Compound	Case	Theory	EA [eV]
Ga3Se2S	2D slab, under an in-plane biaxial strain of +3%	PBE	4.50
BiSbSe3	2D slab, +1% uniaxial strain along the shortest lattice vector	PBE	5.11